DFT results

Formula  Symmetry  Method  In5P2Sb3–Al5P2Sb3 mixing energy (Imm2 endmembers as reference) [meV/atom]
In4AlP2Sb3  Cm  r2SCAN meta-GGA  12.87